Calculated properties

Formula  Symmetry  System  Method  Remark  Result
β-Si3N4(0001) with 6.0 Cl and 6.0 NH per nm²  -  etch step (*N)SiCl3 + Cl2(g) → *NCl + SiCl4(g) (Cl2 breaking the last Si-N back bond; once the site has reacted with 2 HCl), 1.50 nm² cell  transition-state theory on HSE06-D3(BJ)//r2SCAN+rVV10  r2SCAN+rVV10 missed its lab check on barriers; a lower path may exist; includes the strain of a crowded layer  log10 of the reaction rate per free site in s⁻¹ from the gas phase at 1 Torr and 25 °C -34.6; log10 of the reaction rate per free site in s⁻¹ from the gas phase at 1 Torr and 250 °C -18.7; log10 of the reaction rate per free site in s⁻¹ from the gas phase at 1 Torr and 600 °C -10.2; log10(k/s⁻¹) for barrier crossing from the adsorbed state at 25 °C -28.5; log10(k/s⁻¹) for barrier crossing from the adsorbed state at 250 °C -11.4; log10(k/s⁻¹) for barrier crossing from the adsorbed state at 600 °C -2.2
amorphous indium-zinc oxide (2:1 In:Zn)  -  O atom (neighbours In at 2.06 Å (which has 5 O), In at 2.09 Å (6 O), In at 2.15 Å (6 O)), quenched sample no. 7, free of defects, convolved with a 1 eV broadening function, energies calibrated on the observed peak of ZnO  r2SCAN with half a core hole  such values missed their lab check; a learned potential made the glass  O K-edge onset energy (σ = 0.25 Mb) 531.21 eV; centroid energy of the O K-edge absorption spectrum between 528 and 548 eV 538.37 eV; O K-edge XAS peak position (1st of 2 peaks) 533.6 eV; O K-edge photoabsorption peak location (no. 2 of 2) 541.0 eV
bare wurtzite ZnO(101̄0) surface  -  Si atom (in Cl2Si; bonded to 2 Cl, and to 2 O of the surface) of the adsorbed product of the step SiCl3* → SiCl2* + Cl* (earlier: Si2Cl6 dissociates at its bond to SiCl3; SiCl3 = trichlorosilyl), adsorption density 0.75 nm⁻²  PBEsol ΔSCF on r2SCAN+rVV10 geometries  its lab check passed, but had no case like this; the product may have lower forms  Si 2p3/2 binding energy (referenced to the vacuum level of the adsorbate-free surface, calibrated to one measured line) 107.79 eV
In-Ga-Zn oxide (amorphous, 3:2:1 metal atomic ratio)  -  102 O atoms, pristine structure from quench run 7  r2SCAN with semicore states  such values missed their lab check; a learned potential made the glass  mean absolute ¹⁷O quadrupolar coupling constant C_Q over all sites 3.71 MHz; magnitude of the ¹⁷O quadrupole coupling constant C_Q averaged over the 51 atoms with 3 metal nearest neighbors 4.81 MHz; magnitude of the ¹⁷O quadrupole coupling constant C_Q averaged over the 51 atoms with 4 metal nearest neighbors 2.61 MHz
amorphous gallium-zinc oxide (5:1 Ga:Zn)  -  Ga atom (bonded to 4 O; 3.52 Å from the defect) at an O vacancy (charge +2; the missing O was bonded to 3 Ga and 1 Zn; nearest metals Zn at 2.3 Å, Ga at 2.4 Å, Ga at 2.5 Å, Ga at 2.6 Å and Ga at 3.2 Å)  r²SCAN  not checked against measurements; a learned potential made the glass; includes a lasting rearrangement of the glass; without the cell's charged background, about 0.2 eV higher per unit of positive charge; with the core hole its sign may differ  initial-state contribution to the Ga 1s binding energy shift from the average over Ga atoms in the defect-free film -0.40 eV; ΔEB(Ga 1s, initial state) with respect to the same site in the defect-free cell 0.21 eV
rock salt AlN with Sr on 4.17% of the cation sites and Zr on 4.17% of the cation sites  -  stress-free, one quasi-random Al44Sr2Zr2N48 cell  LDA  the same calculation in r2SCAN+rVV10 missed its lab check  energy relative to the wurtzite-type (B4) structure 254.5 meV per formula unit
first transition state in the aqueous cleavage of the Ge-O bond of Ge(OH)3-OSiH3 (a cluster model of SiGe's oxide) by F⁻  -  no further explicit waters, etchant at 1 mol/L, associative path; at this point: Ge-F forms  B3LYP-D4/C-PCM  -  germanium–oxygen separation along the bond to the leaving group 1.772 Å; imaginary-mode frequency νi (magnitude) 84 cm-1; interatomic distance r(Ge-F) for the developing bond 2.680 Å; ∠(forming bond, bond to LG) 87 degrees
aluminum nitride  -  vacancy–Y defect pair (Va_{Al}–Y_{Al}), charge 0, spin 3/2, about Cs symmetry, nucleus: N with 2 Al at 1.82 Å and 1 Y at 2.16 Å, 3.29 Å from the atom with the most spin  HSE  -  ¹⁴N principal hyperfine coupling constant (smallest in magnitude) -3.60 MHz; ¹⁴N principal hyperfine coupling constant (middle by magnitude) -3.70 MHz; largest-magnitude principal component of the nitrogen-14 hyperfine interaction 31.1 MHz; part of the ¹⁴N hyperfine constant a_iso due to core-electron spin polarization -11.5 MHz
alpha-aluminum oxide  R3̄c, #167  Ga–Ga defect pair (Ga_{Al}–Ga_{Al}), charge +1, spin 1/2, about C1 symmetry, nucleus: Ga with 6 O at 1.87 to 2.15 Å, part of the defect, 2.15 Å from the atom with the most spin  DD-PBE0 on HSE06 geometries  -  nuclear quadrupole coupling constant (NQCC) of gallium-69 18.8 MHz; integrated spin magnetization in the atom's Voronoi volume -0.004 electrons
In-Ga-Zn oxide (amorphous, 1:3:6 metal atomic ratio)  -  O atom (bonded to 2 Ga and 1 Zn; 2.73 Å from the defect) at an O vacancy holding one H (charge +1; as H on metal; the missing O was bonded to 2 Ga and 1 Zn; nearest metals Ga at 1.8 Å, Ga at 1.8 Å, Zn at 2.6 Å, Zn at 3.2 Å and Ga at 3.4 Å)  HSE06 on r2SCAN geometries  such values missed their lab check; a learned potential made the glass  electric quadrupole coupling constant C_Q of the O-17 nucleus 5.12 MHz
RhCl(PF3)2 adsorbed on Rh(211) precovered with 7.9 O per nm²  -  1.78 nm² cell  rev-vdW-DF2  the surface itself rearranges; the layer rearranges into a higher form than its reference, and a lower one may exist; it may split as it lands  d_min(Rh_ads-Rh_surf) 2.62 Å; d(Cl_ads–Rh_surf), shortest 2.46 Å; d(P_ads–Rh_surf), shortest 2.46 Å; Rh-Cl bond length of the adsorbed species 2.46 Å; longest Rh–P bond in the adsorbed species 2.28 Å; longest F–P bond in the adsorbed species 1.61 Å
PtAl  P2₁3, #198  free-standing 3.9 nm thick (100) film, at 300 K, transport along the better-conducting in-plane <100> axis, 32 atomic layers thick, two Al/Pt surfaces each cut 0.92 Å above the adjacent Al/Pt layer  PBEsol + non-self-consistent spin-orbit coupling on rescaled r2SCAN geometries  not checked against measurements  ballistic-limit G/W 8.04 G₀/nm; ballistic conductance per unit cross-sectional area 0.160 ×10¹⁵ S/m²; ballistic G/A as a fraction of the bulk value 0.810; fraction of bulk conductivity at the same constant scattering time 0.753
Ge(111) surface with each topmost Ge atom bonded to one H atom  -  etch step (*Ge)SiF3 + HCl(g) → *GeH + SiClF3(g) (HCl breaking the last Si-Ge back bond), 1.25 nm² surface cell  r2SCAN+rVV10  its k-points omit Γ, so the gap may be too wide  slab valence band maximum (VBM) including surface states, relative to vacuum, before reaction -5.08 eV; energy of the lowest unoccupied state of the initial slab, referenced to vacuum -3.59 eV; vacuum-referenced energy of the slab's highest occupied state after reaction and desorption of any volatile product -4.69 eV
Mg substituting for Al at the Σ5 (310)[001] symmetric tilt grain boundary in θ-CuAl2  -  boundary loaded with 2.2 solute atoms per nm²  LAK + Landauer transport  the same calculation in r2SCAN missed its lab check on pure metals' clean boundaries; may include another fault beside the boundary; may not be converged  change in specific resistance relative to the clean grain boundary 0.093 fΩ m²; RA product 0.617 fΩ m²; mean electron reflectance 35.9 %; Landauer conductance per unit cross-sectional area 0.5822 ×10¹⁵ S/m²
a Si dangling bond (backed by three C) near the interface of SiO2 on 4H-SiC(11-20)  -  0.8 Å into the 4H-SiC from interface 1, total charge 0, reaction: Si-H + H2O → Si-OH + H2  r²SCAN  one path at one site in one model; more than one step, with one saddle converged; the reactants have a lower arrangement; the products have a lower arrangement; only H's modes are counted; not checked against measurements  zero-point energy correction to the forward activation energy, with hydrogen -0.142 eV; ΔE_ZPE‡ (forward, D) -0.101 eV; zero-point contribution to the barrier of the back reaction with hydrogen -0.085 eV; zero-point correction to the reverse barrier with deuterium -0.060 eV; reaction-energy shift from zero-point motion for ¹H -0.057 eV; zero-point energy contribution to ΔE of reaction, with deuterium -0.041 eV
polar orthorhombic (Pca21) Hf0.5Zr0.5O2  -  (011) film at +2% biaxial strain, one quasi-random Hf16Zr16O64 cell, uniform polarization reversal with the polar and spacer layers swapping roles  r2SCAN+rVV10  this method missed its lab check; real films switch at far lower fields  intrinsic coercive field from max. dE/dP along the path, forward switching 12.5 MV/cm; backward intrinsic coercive field (maximum-slope estimate from the switching path) 12.4 MV/cm
monoclinic (P21/c) Hf0.5Zr0.5O2 with Ge on 6.25% of the cation sites and Ce on 6.25% of the cation sites  -  stress-free, one quasi-random Hf14Zr14Ge2Ce2O64 cell  r2SCAN+rVV10  -  effective coordination of Ge atoms 5.1; average bond length lav of Ge 1.904 Å; effective coordination of Hf atoms 6.5; average bond length lav of Hf 2.124 Å; effective coordination of Zr atoms 6.4; average bond length lav of Zr 2.126 Å
a free-standing (101) film of 4 cation layers cut from polar orthorhombic (Pca21) ZrO2  -  polar axis c, bare  LDA on r2SCAN+rVV10 geometries  not checked against measurements; it may have no barrier to the lower form; only metastable  E_vac at the face with positive polarisation charge referenced to E_vac at the face with negative polarisation charge -0.91 eV
gas-phase dissociation ZrCl3(hfac) → ZrCl2(hfac) + Cl  -  hfac: hexafluoroacetylacetonato  r2SCAN-D4//ωB97X-D3(BJ)  not checked against measurements  bond dissociation energy at 0 K 3.59 eV
hydroxylated rutile SnO₂(110) with 4.7 terminal OH and 4.7 bridging OH per nm²  -  reaction O-H* + ZnMe2 → O-ZnMe* + CH4 (first ligand exchange), 1.29 nm² surface cell  r2SCAN+rVV10  sensitive to the slab's thickness  Bader net atomic charge on the reacting H atom, transition state 0.50 e; Bader net atomic charge on the reacting Zn atom, transition state 1.00 e; Bader net atomic charge on the reacting C atom, transition state -0.45 e
pristine (001) facet of C54-type TiSi₂  -  Co atom (in C3CoO3; bonded to 3 C, and to 2 Si and Ti of the surface) of reacted Co(CO)3(NO) (split into C3CoO3 (on Si and Ti), N (on Si and Ti) and O (on Si and Ti)), adsorption density 0.64 nm⁻²  r2SCAN+rVV10  the thin slab distorts; the surface is metastable, as it has a lower form; other products may be lower  shortest Co–C bond 1.73 Å; max. Co-C bond distance 1.90 Å; length of the shortest bond from cobalt to surface silicon 2.22 Å; largest Co(adsorbate)–Si(surface) bond distance 2.30 Å; bond length between adsorbate Co and surface Ti 2.77 Å; z coordinate relative to the highest non-hydrogen atom of the slab without adsorbate 1.7 Å
In-Ga-Zn oxide (amorphous, 1:2:1 metal atomic ratio)  -  O atom (bonded to 1 In and 2 Ga; 3.78 Å from the defect) at an O vacancy with two H 2.2 and 4.7 Å away (charge +2; as one H on metal and a hydroxyl; the missing O was bonded to 2 In, 1 Ga and 1 Zn; the metals nearest to the vacant site are Zn at 2.0 Å, Ga at 2.1 Å, In at 2.5 Å, In at 2.9 Å and Ga at 3.2 Å)  r²SCAN  not checked against measurements; a learned potential made the glass; without the cell's charged background, about 0.2 eV higher per unit of positive charge; with the core hole its sign may differ  initial-state contribution to the O 1s binding energy shift from the average over O atoms in the defect-free film 0.09 eV; ΔEB(O 1s, initial state) with respect to the same site in the defect-free cell 0.31 eV
β-gallium(III) oxide  -  Li–Ca defect pair (Li_{Ga}–Ca_{Ga}), charge 0, spin 1/2, on the Ga site with 4 O at a mean 1.84 Å and the Ga site with 6 O at a mean 2.00 Å, about C1 symmetry, nucleus: Ga with 6 O at 1.92 to 2.18 Å, 2.18 Å from the atom with the most spin  r2SCAN on HSE06 geometries  the isotropic part lacks core polarization; in a test radical the isotropic part was over 25% off the all-electron value  A_iso(⁶⁹Ga) -18.6 MHz; Ga-69 dipolar hyperfine constant A_dip (A∥ = A_iso + 2A_dip) 0.69 MHz
amorphous In-Zn oxide (In:Zn = 1:2)  -  Zn atom (neighbours O at 1.94, 1.96 and 2.03 Å; H at 1.66 Å; nearest metal Zn at 2.95 Å; 1.66 Å from the defect) at an O vacancy holding one H (charge +1; as H on metal; the missing O was bonded to 4 Zn; nearest metals Zn at 1.8 Å, Zn at 1.8 Å, Zn at 2.0 Å, Zn at 2.4 Å and Zn at 3.1 Å)  r²SCAN  not checked against measurements; a learned potential made the glass; without the cell's charged background, about 0.2 eV higher per unit of positive charge; with the core hole its sign may differ  initial-state contribution to the Zn 1s binding energy shift from the average over Zn atoms in the defect-free film 0.69 eV; ΔEB(Zn 1s, initial state) with respect to the same site in the defect-free cell 0.77 eV